DFT results

HfSSe in P3m1 by PBE+D3(BJ) => lattice parameter a 3.660 Å, unit cell dimension c 5.913 Å, D_calc 7.010 g/cm³, mean NN distance 2.583 Å, shortest Hf nearest-neighbour distance 2.539 Å, first-shell Hf bond distance (max.) 2.671 Å
ThGa in R-3m by DFT (PBEsol) (remark: doubtful) => lattice parameter a 3.767 Å, unit cell dimension c 12.93 Å